Computed values

* α-cristobalite SiO<sub>2</sub>(101) surface with 4.9 single silanol groups per nm², C atom (in C2H7O3Si; bonded to 3 H and O; one of 2 alike) of the adsorbed product of the step O-Si(nPr)(OMe)2* + H2O → O-Si(OH)(OMe)2* + C3H8 (earlier: Si(nPr)(OMe)3 binds at O-H and loses OMe as MeOH), coverage 0.61 per nm²: PBEsol ΔSCF on r2SCAN+rVV10 geometries (remark: not checked against measurements; the product may have lower forms) core-level C 1s binding-energy shift (relative to C bonded to 3 H and O in gaseous Si(nPr)(OMe)3) -0.19 eV